{"compound": "Mo_W in a-W2N", "system": "mean over sites", "method": "r²SCAN", "remark": "not checked against measurements; a learned potential made the glass; sites were chosen for an easy hop of the host's atom", "binding energy to a neighbouring W vacancy (positive if they attract) [eV]": 0.03, "barrier to hop into a neighbouring W vacancy [eV]": 1.46, "activation energy of the vacancy hop relative to W's own (barrier difference less binding) [eV]": -0.25}
{"compound": "Mo_W in a-Ni55W45", "system": "mean over sites", "method": "r²SCAN", "remark": "not checked against measurements; a learned potential made the glass; only 1 site gave a value; sites were chosen for an easy hop of the host's atom", "binding energy to a neighbouring W vacancy (positive if they attract) [eV]": 0.02, "barrier to hop into a neighbouring W vacancy [eV]": 0.93}
{"compound": "Au on W's site in amorphous W2C", "system": "mean over sites", "method": "RPBE on r2SCAN geometries", "remark": "not checked against measurements; a learned potential made the glass; only 1 site gave a value; sites were chosen for an easy hop of the host's atom", "binding energy to a neighbouring W vacancy (positive if they attract) [eV]": -0.68, "activation energy of the vacancy hop relative to W's own (barrier difference less binding) [eV]": 0.70}
{"compound": "Rh_W in a-WN", "system": "mean over sites", "method": "RPBE on r2SCAN geometries", "remark": "not checked against measurements; a learned potential made the glass; some hops differ from the host atom's; sites were chosen for an easy hop of the host's atom", "binding energy to a neighbouring W vacancy (positive if they attract) [eV]": -0.33}
{"compound": "Mo_W in a-WSi2", "system": "mean over sites", "method": "PBEsol on r2SCAN geometries", "remark": "not checked against measurements; a learned potential made the glass; sites were chosen for an easy hop of the host's atom", "binding energy to a neighbouring W vacancy (positive if they attract) [eV]": 0.02, "barrier to hop into a neighbouring W vacancy [eV]": 2.21, "activation energy of the vacancy hop relative to W's own (barrier difference less binding) [eV]": -0.16}
{"compound": "P_W in a-W2N", "system": "mean over sites", "method": "r²SCAN", "remark": "not checked against measurements; a learned potential made the glass; some hops differ from the host atom's; sites were chosen for an easy hop of the host's atom", "binding energy to a neighbouring W vacancy (positive if they attract) [eV]": 0.40}
{"compound": "Al on W's site in amorphous Ta40W35Si25", "system": "mean over sites", "method": "RPBE on r2SCAN geometries", "remark": "not checked against measurements; a learned potential made the glass; only 1 site gave a value; sites were chosen for an easy hop of the host's atom", "binding energy to a neighbouring W vacancy (positive if they attract) [eV]": 0.04, "barrier to hop into a neighbouring W vacancy [eV]": 1.64, "activation energy of the vacancy hop relative to W's own (barrier difference less binding) [eV]": -0.98}
{"compound": "Mg_W in a-W2C", "system": "mean over sites", "method": "PBEsol on r2SCAN geometries", "remark": "not checked against measurements; a learned potential made the glass; only 2 sites gave a value; sites were chosen for an easy hop of the host's atom", "binding energy to a neighbouring W vacancy (positive if they attract) [eV]": -0.07}
{"compound": "Ti on W's site in amorphous W4N", "system": "mean over sites", "method": "r²SCAN", "remark": "not checked against measurements; a learned potential made the glass; sites were chosen for an easy hop of the host's atom", "binding energy to a neighbouring W vacancy (positive if they attract) [eV]": 0.18}
{"compound": "Cu_W in a-Ru46W28N26", "system": "mean over sites", "method": "r²SCAN", "remark": "not checked against measurements; a learned potential made the glass; only 2 sites gave a value; sites were chosen for an easy hop of the host's atom", "binding energy to a neighbouring W vacancy (positive if they attract) [eV]": -0.23}
{"compound": "Ru on W's site in amorphous Ta40W35Si25", "system": "mean over sites", "method": "RPBE on r2SCAN geometries", "remark": "not checked against measurements; a learned potential made the glass; only 2 sites gave a value; sites were chosen for an easy hop of the host's atom", "binding energy to a neighbouring W vacancy (positive if they attract) [eV]": 0.13, "barrier to hop into a neighbouring W vacancy [eV]": 1.17, "activation energy of the vacancy hop relative to W's own (barrier difference less binding) [eV]": -0.38}